Simulation summary

| Compound | Case | Method | Remark | ⁷⁵As hyperfine principal component A_1 (ordered by increasing magnitude) [MHz] | Arsenic-75 hyperfine tensor eigenvalue with the middle absolute value [MHz] | ⁷⁵As A-tensor principal value A_3 (ordered by increasing magnitude) [MHz] |
|---|---|---|---|---|---|---|
| ZB GaAs | complex formed by boron at the gallium position and antisite gallium on the arsenic sublattice (B_{Ga}–Ga_{As}), charge -1, spin 1/2, about Cs symmetry, nucleus: As with 4 Ga at 2.45 to 2.46 Å, 4.1 Å from the atom with the most spin, mean of 2 alike | HSE06 hybrid DFT | the isotropic part lacks core polarization; in a test radical the isotropic part was over 25% off the all-electron value | 5.36 | 7.09 | 27.0 |